Computed values

Q: What does hybrid DFT (HSE06) give for rhombohedral CaMgSn$_2$O$_6$ (R3) (remark: doubtful: it includes the strain energy of another functional's geometry)?
A: The energy of mixing from CaSnO3 and MgSnO3 in the R-3 structure is 16.23 meV/atom.